The recoil ejection of HfBr from the surface of amorphous HfO2 with 6.7 OH per 100 Å², then with 0.8 OH per 100 Å² replaced by Br (surface-normal impulse toward the vacuum on all of HfBr, linked to the slab by 6 Hf–O bonds, its Hf located 2.37 Å below the uppermost atom, 1.19 nm² cell at 0 K) was studied in r²SCAN (remark: a learned potential made the glass), where its mean length of its Hf-O bonds to the surface (before the kick) equals 2.15 Å, its Hf-Br bond length within the group (before the kick) equals 2.69 Å, its total Bader charge of the group (before the kick) equals 1.90 e, its Bader charge of the kicked Hf (before the kick) equals 2.60 e and its mean Bader charge of the O bonded to it (before the kick) equals -1.32 e.